magnesium on the hafnium site near the interface of a-HfO₂ on a-SiO₂, 0.2 Å from interface 2 in a-SiO₂, coordinated by 7 O
functional: HISS
remark: one site in one model; a metastable level in HSE06; not converged with the cell's size; the same calculation in HSE06 missed its lab check
(-1/-2) charge transition level above the VBM of amorphous HfO₂: 1.25 eV

interstitial hydrogen near the interface between amorphous HfO₂ and the underlying amorphous Al₂O₃, 5.8 Å deep in the amorphous HfO₂ measured from interface #1, number of bonds: 1 to O for charge +1 e, 3 to Hf for charge -1 e
functional: HISS
remark: one site in one model; a metastable level in HSE06; the H stays a proton, with its electrons on the stack's own atoms; the same calculation in HSE06 missed its lab check
(+1/0) charge transition level above the VBM of amorphous HfO₂: 5.49 eV